Calculations on the etch step (*O)3Si(OH) + H2O(g) + H2O(g) → (*O)2Si(OH)2 + *OH + H2O(g) (H2O breaking the Si-O back bond, with a second H2O as the proton's relay) on amorphous SiO2 with 1.4 × 10¹⁴ free OH groups/cm² (at the Si that starts bonded to O at 1.62, O at 1.64, O at 1.64 and O at 1.66 Å, whose 1.66 Å bond breaks, 1.45 nm² cell) with HSE06-D3(BJ)//r²SCAN+rVV10 (remark: r2SCAN+rVV10 missed its lab check on barriers; a higher saddle may lie on the way; one patch of a glass that a learned potential made; one site of one small amorphous model; the barrier may be largely the molecule's release from another site; the surface is metastable, as it has a lower form) yield an E(TS) − E(adsorbed reactants) of 1.57 eV, a transition-state energy minus the sum of the isolated reactant energies of -0.29 eV and a reverse barrier from the adsorbed products of 2.05 eV. With rev-vdW-DF2//r²SCAN+rVV10, we obtain for the reaction Si-H* + Zr(NMe2)4 → Si-NMe2* + ZrH(NMe2)3 (ligand's swap with surface hydrogen) on hydrogen-passivated Si(100)-2×1 surface with one H bonded to each dimer Si atom (1.18 nm² cell) (remark: not checked against measurements) an E(TS) − E(adsorbed reactants) of 0.64 eV, an energy of the activated complex with the isolated reactants taken as zero of -0.05 eV, a reverse barrier from the adsorbed products of 0.54 eV and an overall E_a (max. rise from any state to a later state, incl. desorption) of 1.08 eV. With r²SCAN+rVV10, we obtain for the reaction NH2* → NH* + H* (decomposition of an adsorbed fragment; the group's H moves to a surface Ge atom that is three or more bonds from its site, and its N atom bonds to a surface Ge atom that is bonded to its site) at the two atoms of one dimer (Ge-NH2 and Ge-H) on otherwise clean Ge(001)-2×1 (2.56 nm² cell) (remark: this method missed its lab check on barriers) a forward activation energy of 1.96 eV and a backward barrier from an intermediate of 1.32 eV.